First-principles data

DFT (r2SCAN) predicts that LiO6Pu2Rb3 (#12) has a size of the spin moment per plutonium atom with spin-orbit interaction included of 3.43 Bohr magnetons and a net μ_spin (SOC) of 7.72 μB per formula unit.

r²SCAN+rVV10 predicts that As2Fr2Ti (#72) has a principal component of the electric field gradient at the arsenic site of 9.48 ×10²¹ V/m², a ηQ(As) of 0.29, an abs(CQ) for As of 71.3 MHz and a highest zero-field quadrupole resonance frequency of the As nuclei of 36.1 MHz.

DFT (r2SCAN) predicts that Ca5Mg4 (#12) has a density of electronic states at εF of 0.88 per eV per atom.

DFT (r2SCAN) predicts that CsCu4S3 (#123) has a principal component of the electric field gradient at the cesium site of -7.12 ×10²¹ V/m², a ηQ(Cs) of 0.00, an abs(CQ) for Cs of 0.590 MHz, a highest zero-field quadrupole resonance frequency of the Cs nuclei of 0.127 MHz, a principal component of the electric field gradient at the copper site of -4.43 ×10²¹ V/m² and a ηQ(Cu) of 0.39.

DFT (r2SCAN) gives Pd5Pt4Si4 (#87) a modulus of rigidity of 51.4 GPa, a modulus of elasticity of 142 GPa, a Poisson's ratio of 0.38, a theoretical density of 12.6 g/cm^3, a K of 192 GPa and a universal anisotropy index (5G_V/GR + KV/KR − 6) of 0.69.

r²SCAN+rVV10 predicts that As2Au2BaEu (#164) has a formation energy per atom of -1.1 eV per atom.

r²SCAN+rVV10 predicts that La6S2Se3Te (#12) has a density of electronic states at εF of 0.58 per eV per atom.

r²SCAN+U gives NiO8Pb2Pu (#65) a principal component of the electric field gradient at the lead site of 25.9 ×10²¹ V/m², a ηQ(Pb) of 0.55, a principal component of the electric field gradient at the nickel site of 2.06 ×10²¹ V/m², a ηQ(Ni) of 0.65, an abs(CQ) for Ni of 8.07 MHz and a highest zero-field quadrupole resonance frequency of the Ni nuclei of 4.31 MHz.

DFT (r2SCAN) predicts that Ca3Ni2In5 (P4/mbm) has a real permittivity ε′ at 633 nm of -6.5 and an imaginary dielectric function ε2(633 nm) of 19.

r²SCAN+rVV10 gives Co2Se (#63) a Co 3d PDOS per atom integrated over occupied states of 7.7, a DOS-weighted average of E − EF over occupied Co 3d states of -2.54 eV, a Se 4p PDOS per atom integrated over occupied states of 4.5 and a DOS-weighted average of E − EF over occupied Se 4p states of -3.78 eV.

DFT (r2SCAN) predicts that Y5SiSe4 (I4/m) has a lightness in the CIE L*a*b* color space of 56, a color coordinate a* of -8, a b* coordinate in CIELAB colour space of -3 and a chroma in the CIE L*a*b* colour space of 9.

r²SCAN+U+rVV10 gives ClI2MnRb (#123) a basal-plane hole effective mass of 0.65 m0 and a c-axis hole mass mh,c of 11 m0.

DFT (r2SCAN) gives CMoNb (#43) an abs(CQ) for Mo of 3.17 MHz, a highest zero-field quadrupole resonance frequency of the Mo nuclei of 0.899 MHz, a principal component of the electric field gradient at the carbon site of -0.58 ×10²¹ V/m² and a ηQ(C) of 0.32.

DFT (r2SCAN) predicts that O6RhSr3Zn (#167) has an average atomic basin volume of strontium from Bader analysis of 15.9 Å3, an average atomic basin volume of zinc from Bader analysis of 10.6 Å3, an average atomic basin volume of rhodium from Bader analysis of 10.4 Å3 and an average atomic basin volume of oxygen from Bader analysis of 13.2 Å3.

DFT (r2SCAN) predicts that CaNi2P4 (#70) has a principal component of the electric field gradient at the calcium site of 1.57 ×10²¹ V/m², a ηQ(Ca) of 0.78, an abs(CQ) for Ca of 1.55 MHz, a highest zero-field quadrupole resonance frequency of the Ca nuclei of 0.310 MHz, a principal component of the electric field gradient at the nickel site of -1.93 ×10²¹ V/m² and a ηQ(Ni) of 0.52.

r²SCAN+U predicts that CoFe4MgO8 (#160) has a basal-plane hole effective mass of 2.0 m0 and a c-axis hole mass mh,c of 2.2 m0.

DFT (r2SCAN) predicts that HfTaV2Ge2 (P4mm) has a formation energy per atom of -0.6 eV per atom.

DFT (r2SCAN) gives F6RuSr (#2) a second-order elastic constant C44 of 29.9 GPa, a second-order elastic constant C55 of 33.9 GPa, a second-order elastic constant C66 of 25.0 GPa, a second-order elastic constant C14 of 3.6 GPa, a second-order elastic constant C15 of 2.9 GPa and a second-order elastic constant C16 of 0.7 GPa.

DFT (r2SCAN) predicts that CdHf3O8Rb2 (#160) has a VB1–VB2 splitting of 0.33 eV.

r²SCAN+rVV10 gives BiSrY (#139) a principal component of the electric field gradient at the bismuth site of -0.86 ×10²¹ V/m², a ηQ(Bi) of 0.00, an abs(CQ) for Bi of 8.78 MHz and a highest zero-field quadrupole resonance frequency of the Bi nuclei of 1.46 MHz.

DFT (r2SCAN) gives Al2Cu5Zn2 (#12) a density of electronic states at εF of 0.20 per eV per atom.

DFT (r2SCAN) gives IrNi3Si4Y2 (#115) a lightness in the CIE L*a*b* color space of 74, a color coordinate a* of 2, a b* coordinate in CIELAB colour space of 3 and a chroma in the CIE L*a*b* colour space of 3.

DFT (r2SCAN) predicts that Cs2F6Pt (#164) has a mean Bader charge on cesium atoms of 0.94 e, a mean Bader charge on platinum atoms of 2.00 e and a mean Bader charge on fluorine atoms of -0.65 e.

DFT (r2SCAN) predicts that CaMg9Zn2 (#141) has a second-order elastic constant C11 of 80.8 GPa, a second-order elastic constant C12 of 22.5 GPa, a second-order elastic constant C13 of 18.2 GPa, a second-order elastic constant C33 of 85.4 GPa, a second-order elastic constant C44 of 29.2 GPa and a second-order elastic constant C66 of 27.0 GPa.

DFT (r2SCAN) predicts that TlReF6 (C2/m) has a principal component of the electric field gradient at the thallium site of -3.64 ×10²¹ V/m², a ηQ(Tl) of 0.43, a principal component of the electric field gradient at the rhenium site of -29.7 ×10²¹ V/m², a ηQ(Re) of 0.02, an abs(CQ) for Re of 1394 MHz and a highest zero-field quadrupole resonance frequency of the Re nuclei of 418 MHz.

DFT (r2SCAN) gives NbVW (P4/nmm) an atomic volume of 16 Å³ per atom.

r²SCAN+rVV10 predicts that C24H24F6PS16 (P-1) has a mean Bader charge on carbon atoms of -0.18 e, a mean Bader charge on hydrogen atoms of 0.06 e, a mean Bader charge on phosphorus atoms of 3.99 e, a mean Bader charge on sulfur atoms of 0.24 e and a mean Bader charge on fluorine atoms of -0.83 e.

DFT (r2SCAN) gives BrF8Na2 (#12) an abs(CQ) for Br of 9.12 MHz and a highest zero-field quadrupole resonance frequency of the Br nuclei of 4.62 MHz.

DFT (r2SCAN) predicts that Bi2O21S6 (#2) has a slope of Eg versus pressure of 83.4 meV/GPa, a computed hydrostatic deformation potential of the gap (dE_g/dlnV) of -2.42 eV, a computed volume deformation potential of the minimum direct band gap of -2.51 eV and a K of 29.0 GPa.

r²SCAN+rVV10 gives Al4CaSe7 (#31) a formation energy per atom of -1.2 eV per atom.

DFT (r2SCAN) gives CuPt5Zn4 (#123) a mean Bader charge on platinum atoms of -0.62 e, a mean Bader charge on copper atoms of 0.40 e and a mean Bader charge on zinc atoms of 0.67 e.

r²SCAN+rVV10 predicts that C26H42Cl4N4O (#1) has a distance to the convex hull of 144 meV/atom, a cohesive energy of 4.45 eV per atom and a theoretical density of 1.39 g/cm^3.